Crystal; Space group; Case; Method; Remark; Result; experimental value
rock-salt TiC(001) slab; -; film thickness 8.6 Å; r2SCAN; -; surface energy γ 1.82 J m-2; TiC (Fm-3m): mean surface energy 1.19 J/m² (face)
TiCs2BrI4Cl; Cm, #8; -; optB88-vdW; -; "orientationally averaged effective hole mass (harmonic average) 0.655 mₑ; Cs2TiBrI5–Cs2TiBrCl5 mixing energy (I4mm endmembers as reference) 11.06 meV/atom"; -
Sc3In3Ga2BAl3N12; P3; -; r2SCAN+D3(BJ)-ATM; -; "orientationally averaged effective hole mass (harmonic average) 0.803 mₑ; Sc3Ga5BAl3N12–Sc3In5BAl3N12 mixing energy (P31m endmembers as reference) 8.919 meV/atom"; -
ordered Pt2Ge0.25Si0.75; C2/m, #12; neutral Ge on the Pt site (next to 2 Ge, 6 Pt and 2 Si), 24-atom simulation cell, with respect to the elemental phases; PET-OMat-S (machine-learned potential); -; E_form 2.07 eV; -
La3TiAl2O9; P-3m1; -; PBEsol; -; maximum local spin moment 0.724 Bohr magnetons; -
Al2InF9; P-3m1; -; PBEsol; doubtful: the cell and its end members may not have kept one structure; AlF3–InF3 mixing energy (Pm-3m endmembers as reference) 18.39 meV/atom; -
NiCoGeSi; P21, #4; -; SevenNet-l3i5 (machine-learned potential); -; E_form -0.38 eV atom⁻¹; -
InCu2La2(101) slab; P4/mbm, #127; film thickness 7.1 Å; PET-OMat-S (machine-learned potential); -; surface energy γ 0.90 J m-2; -
GeSi2N4; P21/m; (010) surface, 7.4 Å film; LDA; -; valence band maximum below the vacuum level 5.94 eV; -
α-WC; -; neutral B interstitial, biaxially strained by -1.5% in the (0001) plane, cell of 36 atoms; PBEsol; -; largest displacement of a host atom 0.060 Å; -
Cd3HgTe4; P-43m; -; PBE+D3; -; mean atomic volume 34.5 Å³ per atom; -
L12 FePd3(111) slab; -; film thickness 4.5 Å; LDA (VWN); -; "density of states within about 0.2 eV of the Fermi energy 1.088 states/eV per atom; spin polarisation near the Fermi level -56.46 %; maximum local spin moment 3.302 Bohr magnetons"; -
BiSb3SeTe5; Cm, #8; -; PBE+D3(BJ); -; mean interlayer distance 9.902 Å; -
TaC; -; (001)-oriented slab, with a thickness of about 11 Å; optB88-vdW; -; theoretical electronic band gap 0.00 eV; -
spinel MgRh2O4; Fd-3m; neutral O vacancy, 28-atom cell, from the pure elements; LAK; doubtful: it includes the strain energy of another functional's geometry; E_form 3.61 eV; -
beta-Si3N4; P63/m; (0001) surface, 7.3 Å film; PBEsol; -; surface energy γ 3.01 J m-2; Si3N4 (phase not stated): mean surface energy 1.8 J/m² (clean powder)
AgCo2Ta(110) slab; Fm-3m, #225; film thickness 4.3 Å; PBE; -; surface energy γ 1.83 J m-2; -
ordered Mg0.875Zn0.125S; Cmmm, #65; Ag substitutional on Mg (site 1 of 4), 1 out of 21; r2SCAN; -; "unit cell dimension a 7.363 Å; cell length b 10.34 Å; cell length c 7.363 Å; average nearest-neighbor distance at the 6-coordinate dopant site 2.639 Å; volume change per atom 0.447 %"; -
SnGeSi(100) slab; Ima2, #46; hydrogen-terminated film, 4.1 Å thick; PBEsol; -; CBM depth below vacuum 3.13 eV; -
GaIn5PAs5; P3m1, #156; S substitutional on As (site 2 of 5), 1 out of 15; PBEsol; -; "unit cell dimension a 4.246 Å; cell length c 20.68 Å; average nearest-neighbor distance at the 4-coordinate dopant site 2.630 Å; volume change per atom 0.282 %"; -
NaNO3; C2/c, #15; P substitutional on N, 1 out of 6; r2SCAN; -; "theoretical widest gap in the density of states around EF 3.531 eV; theoretical occupied-unoccupied gap 3.531 eV"; -
ordered Si0.5Sn0.5(0001) slab; P-6m2, #187; hydrogen-terminated film, 7.0 Å thick; r2SCAN; -; theoretical min. direct gap 0.740 eV; -
In; -; (110)-oriented slab, ~10 Å thick, outermost In replaced by Au; PBE; -; work function φ 4.63 eV; -
ordered Ge0.25Si0.75; P3m1, #156; Al substitutional on Ge, doped at 1 in 9, biaxially strained by -1.5% in the (0001) plane; r2SCAN; doubtful: it includes the strain energy of another functional's geometry; substitution energy 0.75 eV; -